Computed values

We ran PBEsol on r²SCAN geometries on an Na atom inserted into amorphous MgAl2O4 (+1 charge state, Fermi level at the middle of the gap, averaged over supercells using the most stable site in each) (remark: not checked against measurements; a learned potential made the glass) and found that its solution energy (against bulk Na) is -1.56 eV and its solution energy (against a free Na atom) is -2.71 eV.
We ran ωB97M-V//ωB97X-D3(BJ) on the gas-phase dissociation CH3CCl3⁻ (in loosely held pieces) → CCl3CH2⁻ (as loosely held pieces) + H (parent molecule: 1,1,1-trichloroethane) (remark: not checked against measurements) and found that its dissociation energy at 0 K is 1.74 eV.